Crystal; Symmetry; Theory; Real-space period of the spiral magnetic order using the generalised Bloch theorem [Å]
rhombohedral Fe2O14Zn11; R3m, no. 160; LDA+U, by the generalised Bloch theorem; 10
CuMn3O4; C2/m; LDA+U, by the generalised Bloch theorem; 8
Cu4FeTiO6; Cm; LDA+U, by the generalised Bloch theorem; 9
trigonal Ir2Mn; P-3m1, no. 164; LDA, by the generalised Bloch theorem; 4
rhombohedral Li2MnS9Sn2Ta4; R3m, no. 160; LDA, by the generalised Bloch theorem; 10
hexagonal FeInO3; P63/mmc; LDA+U, by the generalised Bloch theorem; 5